DFT results

Q: What does DFT (PBE) give for HfZrTi2O8 [P1]?
A: The calculated density is 6.269 g/cm^3, the mean nearest-neighbour distance is 1.993 Å, the lattice parameter a is 5.018 Å, the cell length b is 5.076 Å, the lattice parameter c is 5.202 Å and the mean separation ⟨d⟩ between hafnium and its 7 closest neighbors is 2.136 Å.